Computed values

## glassy InGaZnO4, In atom (neighbours O at 2.12, 2.26 and 2.49 Å; H at 1.88 Å; nearest metal Ga at 2.87 Å; 1.88 Å from the defect) with the most spin in its sphere at an O vacancy with one H 2.7 Å away (charge 0; as H on metal; the missing O was bonded to 1 In, 1 Ga and 1 Zn; the metals nearest to the vacant site are In at 2.0 Å, Zn at 2.1 Å, Zn at 2.3 Å, Zn at 3.1 Å and In at 3.2 Å)
HSE06 on r²SCAN geometries results
remark: not checked against measurements; a learned potential made the glass; the structure isn't a minimum in HSE06; it may ionize in a larger cell; this method's Ga and In couplings were 30 to 70% too small in two measured radicals; the isotropic part lacks core polarization; this form is never the stable one in HSE06
Fermi contact term for ¹¹⁵In: 5292 MHz
¹¹⁵In hyperfine coupling tensor principal component (smallest in magnitude): 5220 MHz
intermediate-magnitude principal value of the ¹¹⁵In hyperfine tensor: 5227 MHz
¹¹⁵In hyperfine interaction along the principal axis of strongest coupling: 5427 MHz